Calculated properties

Q: What does HSE06 give for NaRuO4 (sodium perruthenate) in I4_1/a, #88?
A: The sizes of the largest moments within atomic spheres (Ru) is 0.38 μB.

Q: What does HSE06 give for Rb2RhU3O12 in R-3m, #166?
A: The sizes of the largest moments within atomic spheres (Rh) is 0.57 μB.